Simulation summary

[rev-vdW-DF2] Mo(CH₃C(CH₂)(CH₃)N) moiety bound to the (111) face of elemental molybdenum: shortest Mo(adsorbate)–Mo(surface) bond length = 2.44 angstrom, minimum adsorbate–surface C–Mo distance = 2.42 angstrom, minimum adsorbate–surface N–Mo distance = 2.06 angstrom, molybdenum–carbon bond length in the adsorbate = 2.31 angstrom, maximum C-C bond length within the adsorbate = 1.56 angstrom, molybdenum–nitrogen bond length in the adsorbate = 2.10 angstrom